Calculated properties

BLYP predicts that YRu2In2C (P4/mmm) has a N(E) within ~0.2 eV of EF of 0.562 states/eV per atom.
DFT-r2SCAN gives Zr3NbC4 (Pmmm) a N(E) within ~0.2 eV of EF of 0.215 states/eV per atom.
DFT-r2SCAN predicts that ZrRhPdAu (Pmmm) has a N(E) within ~0.2 eV of EF of 0.188 states/eV per atom and a ⟨vF⟩ of 3.849 10⁵ m/s.
TM gives Mo5Nb3 (Amm2) a N(E) within ~0.2 eV of EF of 0.565 states/eV per atom.
r2SCAN+rVV10 predicts that ZrHfS2Te2 (P-3m1) ((0001) biaxial strain, ε = +0.5%) has a N(E) within ~0.2 eV of EF of 0.268 states/eV per atom, an E_strain of 0.579 meV atom⁻¹ and a mean in-plane stress (negative in compression) of 0.618 GPa.
HSEsol+SOC predicts that MoPt2 (Immm) has a N(E) within ~0.2 eV of EF of 0.475 states/eV per atom and a ⟨vF⟩ of 6.297 10⁵ m/s.
DFT-PBEsol predicts that RuW2Ti2 (I4/mmm) has a N(E) within ~0.2 eV of EF of 0.567 states/eV per atom, a G_Hill of 106.9 GPa, an E_VRH of 278.2 GPa, an elastic modulus C11 of 428.5 GPa, an elastic modulus C12 of 126.3 GPa and an elastic modulus C13 of 150.4 GPa.
HISS predicts that AuCa2 (Cmce) (uniaxial [100] strain of +1%, laterally clamped) has a N(E) within ~0.2 eV of EF of 0.582 states/eV per atom.